DFT results

fluorine-on-oxygen substitutional defect in InGaZnO4 (amorphous, low density, 5.24 g/cm³), parent site O, CN = 3: Ga (1.91 Å), Zn (1.95 Å), In (2.17 Å) by DD-PBE0 (remark: a learned potential made the glass; not checked against measurements; one site in one model) → trap depth Ec − Et (+1/-1) 0.40 eV